formula  case  theory  result
single Cs atom on free-standing monolayer 1H-WS₂ with a V_WS3 vacancy complex (one W and three neighbouring S, cut from the upper face)  where it lands from above  r²SCAN+rVV10  Bader charge of Cs 0.88 e; Hirshfeld moment of Cs 0.01 μB; net spin moment 1 μB; shortest Cs-S distance 3.56 Å; shortest Cs-W distance 4.03 Å
isolated Cs atom on defective free-standing ML InSe (one V_Se, upper face)  where it lands from below  r²SCAN+rVV10  Bader charge of Cs 0.88 e; Hirshfeld moment of Cs 0.00 μB; net spin moment 1 μB; shortest Cs-Se distance 3.51 Å